First-principles data

Crystal, Symmetry, Method, min. magnon speed [km s⁻¹]
Zr3Mn2In, P4/mmm, r2SCAN, 19
SrMg14NiO16, P4/mmm, r2SCAN, 0.36
Mg14NiCrO16, Pmmm, r2SCAN, 0.22
Li2CrO2, Immm, r2SCAN, 0.59
Ba2MnHfTe5, Cmc21, r2SCAN, 0.14